{"compound": "ZrTaN3", "space_group": "Pnma, No. 62", "system": "gap: HSE06, wavelength: 589, thickness: 500", "method": "r2SCAN with independent particles and HSE06's gap, at long wavelengths", "static refractive index in the independent-particle approximation": 3.20, "Δn(ω→0) in the IPA": 0.217}
{"compound": "LuSBr", "space_group": "Pmmn, No. 59", "system": "gap: HSE06, wavelength: 589, thickness: 500", "method": "r2SCAN+D4 with independent particles and HSE06's gap, at long wavelengths", "static refractive index in the independent-particle approximation": 2.11, "Δn(ω→0) in the IPA": 0.112}
{"compound": "lithium metasilicate", "space_group": "C2/m, No. 12", "system": "gap: HSE06, wavelength: 157, thickness: 500", "method": "r2SCAN with independent particles and HSE06's gap, at long wavelengths", "static refractive index in the independent-particle approximation": 1.69, "Δn(ω→0) in the IPA": 0.015, "lab value": "Li2SiO3 (amorphous): refractive index 1.559 (at 589 nm, glass)"}
{"compound": "Sn2Ge5Te2I10", "space_group": "P-3m1", "system": "gap: HSE06, wavelength: 589, thickness: 500", "method": "r2SCAN+rVV10 with independent particles and HSE06's gap, at long wavelengths", "static refractive index in the independent-particle approximation": 3.19, "Δn(ω→0) in the IPA": 0.313}